formula; system; functional; remark; shortest bond from adsorbate N to surface Co [Å]
N atom adsorbed on H-terminated Co(0001) (one H per fcc hollow); at an adsorbate coverage of 1.19 per square nanometre; r²SCAN+rVV10; at best metastable, as a reacted form is lower in r2SCAN+rVV10; 1.77